First-principles data

TiCo2Si6 (P-3m1), -1% biaxial strain in the (11-20) plane by DFT-PBEsol => average DOS within approximately ±0.2 eV of the Fermi level 0.360 states/eV per atom, energy relative to the unstrained structure 2.596 meV atom⁻¹, average in-plane normal stress (+ tensile, − compressive) -2.772 GPa
orthorhombic cerium monosilicide (CeSi) (Pnma), under uniaxial strain of -1.6% in the [010] direction by PBEsol+SOC => average DOS within approximately ±0.2 eV of the Fermi level 3.303 states/eV per atom, maximum local spin moment 0.363 μ_B, magnitude of the largest atomic orbital magnetic moment 0.284 μ_B
In3GaP4 (R-3m) by AM05 (remark: doubtful) => average DOS within approximately ±0.2 eV of the Fermi level 0.493 states/eV per atom
Ti3Mo5 (Im-3m), on the lattice of V3Mo5 by hybrid DFT (HSE06) => average DOS within approximately ±0.2 eV of the Fermi level 0.985 states/eV per atom
cubic Rb₂NbBr₆ (Fm-3m) by DFT (LDA) => average DOS within approximately ±0.2 eV of the Fermi level 1.046 states/eV per atom
hexagonal Ta₆FeP₂ (P-62m), strained +1.12% in shear between [1-100] and [11-20] by DFT (LDA) => average DOS within approximately ±0.2 eV of the Fermi level 0.713 states/eV per atom
orthorhombic CuZn (Pmmn) by PBEsol+SOC => average DOS within approximately ±0.2 eV of the Fermi level 0.265 states/eV per atom
Au2AgSn4 (R-3m), at 1.5 GPa by rMS-RPBEl => average DOS within approximately ±0.2 eV of the Fermi level 0.389 states/eV per atom
orthorhombic MnFe (Cmme) by DFT (LDA) => average DOS within approximately ±0.2 eV of the Fermi level 1.459 states/eV per atom, average Fermi velocity 2.422 10⁵ m/s, electron spin polarization in an energy window around EF 36.96 %, maximum local spin moment 2.149 μ_B
tetragonal PuRh₂Si₂ (I4/mmm), ε_biax = +1% in the (100) plane by rVV10 (remark: not the ground state) => average DOS within approximately ±0.2 eV of the Fermi level 1.176 states/eV per atom, electron spin polarization in an energy window around EF 62.69 %, maximum local spin moment 5.022 μ_B
Ag7Cu2 (I4/mmm) by DFT (LDA) => average DOS within approximately ±0.2 eV of the Fermi level 0.266 states/eV per atom
bcc tantalum by hybrid DFT (HSE06) => average DOS within approximately ±0.2 eV of the Fermi level 1.058 states/eV per atom, average Fermi velocity 7.142 10⁵ m/s
orthorhombic LaY₂RhPd₂Al₃ (Amm2), uniaxial strain ∥ [001]: +3%, transverse dimensions constant by WC => average DOS within approximately ±0.2 eV of the Fermi level 0.725 states/eV per atom
RhRuAl (Fmmm) by DFT (r2SCAN) => average DOS within approximately ±0.2 eV of the Fermi level 0.783 states/eV per atom
tetragonal HfRh₄In₂Si (P4/mmm), ε_biax = -2% in the (001) plane by HSEsol => average DOS within approximately ±0.2 eV of the Fermi level 0.295 states/eV per atom, average in-plane normal stress (+ tensile, − compressive) -6.413 GPa
orthorhombic NbWAl₂Rh₂ (Imm2) by DFT-PBEsol => average DOS within approximately ±0.2 eV of the Fermi level 0.867 states/eV per atom, modulus of rigidity (Hill average) 101.8 GPa, Young's modulus (Voigt–Reuss–Hill average) 265.7 GPa, isotropic Poisson ratio (VRH) 0.306, vL (polycrystal) 5.976 km s⁻¹, transverse sound velocity vt of the polycrystalline aggregate 3.162 km s⁻¹
cubic lanthanum diphosphide (LaP₂) (Fm-3m) by hybrid DFT (HSE06) => average DOS within approximately ±0.2 eV of the Fermi level 0.839 states/eV per atom, average Fermi velocity 6.610 10⁵ m/s
rhombohedral Hf₃CrN₄ (R-3m) by PBEsol+SOC => average DOS within approximately ±0.2 eV of the Fermi level 0.268 states/eV per atom, maximum local spin moment 1.919 μ_B, magnitude of the largest atomic orbital magnetic moment 0.015 μ_B
cubic VAu (Pm-3m) by PBEsol+SOC (remark: doubtful) => average DOS within approximately ±0.2 eV of the Fermi level 0.981 states/eV per atom
trigonal RuCoAg₂Al₆ (P3m1), ε_biax = -1.2% in the (10-10) plane by DFT (LDA) => average DOS within approximately ±0.2 eV of the Fermi level 0.348 states/eV per atom
tetragonal Bi₂RuFeO₆ (P4/mmm) by OFR2 => average DOS within approximately ±0.2 eV of the Fermi level 0.374 states/eV per atom, electron spin polarization in an energy window around EF -53.24 %, maximum local spin moment 3.614 μ_B
rhombohedral PdCu₂Zn₂ (R-3m), using the PdAu₂Zn₂ cell parameters by PBEsol+SOC => average DOS within approximately ±0.2 eV of the Fermi level 0.277 states/eV per atom
orthorhombic TiW₂Al₆ (C222), 6 GPa by SCAN => average DOS within approximately ±0.2 eV of the Fermi level 0.758 states/eV per atom
CaCu4In (F-43m), at 2 GPa by hybrid DFT (HSE06) => average DOS within approximately ±0.2 eV of the Fermi level 0.326 states/eV per atom